Simulation summary

r²SCAN run on Bi₂O₇Te₂ (C2/m) finished: minimum tellurium–oxygen bond distance d_min = 1.90 Å, minimum bismuth–oxygen bond distance d_min = 2.20 Å
r2SCAN+rVV10 run on BaCa3Te4 (P63/mmc), at 300 K finished: a-axis phonon thermal conductivity κph = 3.3 W/(m K), lattice thermal conductivity κl in the b direction = 3.3 W/(m K), lattice thermal conductivity along [001] = 3.2 W/(m K)
r²SCAN run on Cu2InAlSe4 (I-42m) finished: E_hull = 5 meV per atom, cohesive energy Ec = 3.64 eV/atom, calculated density = 5.28 g/cm³
r2SCAN+SOC run on Hf₃O₈Si (P4̄3m), electrons as charge carriers finished: S (900 K, doping 1e+18 cm⁻³) = -795 μV/K, S (900 K, doping 1e+19 cm⁻³) = -596 μV/K, S (900 K, doping 1e+20 cm⁻³) = -399 μV/K, S (900 K, doping 1e+21 cm⁻³) = -206 μV/K
r2SCAN+SOC run on Ag₄HfTe₄ (I4̄2m), hole carriers finished: S (600 K, doping 1e+18 cm⁻³) = 642 μV/K, S (600 K, doping 1e+19 cm⁻³) = 445 μV/K, S (600 K, doping 1e+20 cm⁻³) = 257 μV/K, S (600 K, doping 1e+21 cm⁻³) = 115 μV/K
r2SCAN+SOC run on CuCoPtS4 (Imma), electrons (remark: The undoped crystal's own electrons and holes change the coefficient by 10 μV/K or more up to 10¹⁸ per cm³ at 600 K and up to 10¹⁹ at 900 K, and the second set's often at heavier doping and lower temperature too. Those values hang on the gap, and on giving electrons and holes the same relaxation time. r2SCAN usually makes a gap too narrow. HSE06 gives these bands a gap of 1.16 eV) finished: S (300 K, doping 1e+18 cm⁻³) = -585 μV/K, S (300 K, doping 1e+19 cm⁻³) = -389 μV/K, S (300 K, doping 1e+20 cm⁻³) = -209 μV/K, S (300 K, doping 1e+21 cm⁻³) = -87 μV/K
r²SCAN run on SrCu2O4 (I41/a), at 600 K finished: intragrain lattice thermal conductivity along a for a grain size of 100 nm = 4.8 W/(m K), lattice thermal conductivity κL of an individual 100 nm crystallite along the b axis = 4.8 W/(m K), lattice thermal conductivity along the c axis within a single 100 nm grain = 5.2 W/(m K)
r²SCAN run on BiO₆SbSn (P3̄1c) finished: Bi c-axis RMS displacement at 298 K = 0.074 Å, rms displacement of Bi perpendicular to c at 298 K = 0.079 Å, Sn c-axis RMS displacement at 298 K = 0.077 Å, rms displacement of Sn perpendicular to c at 298 K = 0.058 Å, Sb c-axis RMS displacement at 298 K = 0.069 Å, rms displacement of Sb perpendicular to c at 298 K = 0.056 Å
r2SCAN+rVV10 run on GeSb4S7 (P21/m) (remark: without LO-TO splitting) finished: highest optical phonon frequency at Γ = 347 cm-1
r²SCAN run on Ga₅O₁₂Y₃ (Ia3̄d) finished: first moment of the normalized yttrium partial phonon density of states = 186 cm-1, first moment of the normalized gallium partial phonon density of states = 249 cm-1, first moment of the normalized oxygen partial phonon density of states = 458 cm-1
r²SCAN run on CoErSi₂ (Cmcm) finished: temperature coefficient of resistivity at 300 K = 0.38 % per K, ρ(77 K) = 3.1 μΩ cm, electrical resistivity ρ at 300 K of a 8 nm wire oriented along the most favourable of the three axes = 22 μΩ cm, current-weighted carrier mean free path ℓ (300 K) = 5.8 nm, Drude momentum relaxation time at 300 K = 9.5 fs, electronic thermal conductivity from the Wiedemann–Franz law at 300 K = 33 W/(m K)
r2SCAN+U run on CaNiO₈Pd₃ (R3̄m) finished: Ca root mean square displacement (1D RMSD) at 298 K = 0.097 Å, Ni root mean square displacement (1D RMSD) at 298 K = 0.080 Å, Pd root mean square displacement (1D RMSD) at 298 K = 0.069 Å, O root mean square displacement (1D RMSD) at 298 K = 0.083 Å
r2SCAN+rVV10 run on 1T-HfSe2 (P-3m1), at 600 K finished: median heat-carrier speed in the least thermally conductive direction = 1.3 km s⁻¹, median lifetime of phonons carrying heat along the worst-conducting direction = 41 ps
r2SCAN+U run on GaO₈V₃Zn₂ (R3̄) finished: phonon free energy at 50 K = 70 meV per atom, phonon free energy at 100 K = 69 meV per atom, phonon free energy at 200 K = 62 meV per atom, phonon free energy at 298 K = 49 meV per atom, phonon free energy at 600 K = -29 meV per atom, phonon free energy at 1000 K = -187 meV per atom
r2SCAN+rVV10 run on AgBi₂F₁₂ (P1̄) finished: root-mean-square displacement of fluorine atoms along a at 298 K = 0.164 Å, √⟨u_b²⟩ of F at 298 K = 0.166 Å, F c-axis RMS displacement at 298 K = 0.156 Å
r²SCAN run on Ge₂O₆SnZn (C2/c) finished: cv at 298 K = 0.447 J g⁻¹ K⁻¹
r2SCAN+U run on K₃O₉U₂Zr (P3m1) finished: formation enthalpy = -3.14 eV/atom
HSE06+SOC run on Ag2ZnSnS4 (I-4) finished: S (undoped, τ ∝ 1/DOS, 900 K) = -909 μV/K
r²SCAN run on MgZr(PO₄)₂·4H₂O (P1̄) finished: phonon free energy at 50 K = 162 meV per atom, phonon free energy at 100 K = 161 meV per atom, phonon free energy at 200 K = 155 meV per atom, phonon free energy at 298 K = 144 meV per atom, phonon free energy at 600 K = 82 meV per atom, phonon free energy at 1000 K = -44 meV per atom
r²SCAN run on CuGaMg₂S₄ (I4̄2m), T = 600 K finished: median MFP of heat-carrying phonons = 45 nm, median vg of heat-carrying phonons = 2.7 km s⁻¹, median phonon lifetime (heat-carrying modes) = 13 ps
HSE06+SOC run on Ag₂GeSTe₂ (Cmc2₁), electrons as charge carriers finished: maximum S²σ/τ at 300 K = 7.2 ×10¹⁰ W/(m K² s), maximum S²σ/τ at 600 K = 16 ×10¹⁰ W/(m K² s), maximum S²σ/τ at 900 K = 21 ×10¹⁰ W/(m K² s)
r²SCAN run on B₃Ca₄HoO₁₀ (Cm) finished: refractive index with the optical electric field at polar angle 27° from the z-axis and azimuthal angle 180° from the x-axis = 1.716, refractive index for polarisation parallel to the b-axis = 1.747, refractive index with the optical electric field at polar angle 63° from the z-axis and azimuthal angle 0° from the x-axis = 1.754
HSE06+SOC run on SrMg2P2 (P-3m1), holes finished: S (600 K, doping 1e+18 cm⁻³) = 653 μV/K, S (600 K, doping 1e+19 cm⁻³) = 455 μV/K, S (600 K, doping 1e+20 cm⁻³) = 264 μV/K, S (600 K, doping 1e+21 cm⁻³) = 102 μV/K
r²SCAN run on perovskite-type CdGeO₃, T = 300 K finished: median MFP of heat-carrying phonons = 64 nm, median vg of heat-carrying phonons = 3.3 km s⁻¹, median phonon lifetime (heat-carrying modes) = 14 ps
r²SCAN run on Hf₃O₈Sn (P2) finished: first moment of the normalized hafnium partial phonon density of states = 160 cm-1, first moment of the normalized tin partial phonon density of states = 213 cm-1, first moment of the normalized oxygen partial phonon density of states = 455 cm-1
HSE06 run on BBaF₅ (Amm2) finished: high-frequency relative permittivity = 2.08, refr. index = 1.44, birefringence = 0.023, below-bandgap Fresnel reflectance = 0.033, electronic polarisability = 6.09 Å³ per formula unit
r²SCAN run on ordered TiGe₀.₅Si₀.₅ (P2₁/m) finished: root-mean-square displacement of titanium atoms along a at 298 K = 0.064 Å, √⟨u_b²⟩ of Ti at 298 K = 0.067 Å, Ti c-axis RMS displacement at 298 K = 0.065 Å, root-mean-square displacement of germanium atoms along a at 298 K = 0.066 Å, √⟨u_b²⟩ of Ge at 298 K = 0.062 Å, Ge c-axis RMS displacement at 298 K = 0.070 Å
r²SCAN run on Ba₃H₉Li₂Na (P3̄m1) (remark: without LO-TO splitting) finished: highest optical phonon frequency at Γ = 1174 cm-1
r²SCAN run on Sc₃Se₄ (Cmmm) finished: plasma energy ħω_p along a = 3.5 eV, b-axis plasma energy = 3.1 eV, c-axis plasma frequency = 3.6 eV
HSE06 run on CSc₃Sn (Pm3̄m), Sn 3d5/2 core level finished: electron binding energy with the Fermi level taken as zero = 482.40 eV
r2SCAN+rVV10 and r2SCAN run on BiMgPSr₂ (Cmc2₁) finished: mean energy of the longitudinal polar phonons = 24 meV
r2SCAN+SOC run on CuGaSeTe (Cc), electrons as charge carriers (remark: The undoped crystal's own electrons and holes change the coefficient by 10 μV/K or more up to 10¹⁸ per cm³ at 900 K, and the second set's often at heavier doping and lower temperature too. Those values hang on the gap, and on giving electrons and holes the same relaxation time. r2SCAN usually makes a gap too narrow. HSE06 gives these bands a gap of 1.26 eV) finished: S (300 K, doping 1e+18 cm⁻³) = -185 μV/K, S (300 K, doping 1e+19 cm⁻³) = -62 μV/K, S (300 K, doping 1e+20 cm⁻³) = -51 μV/K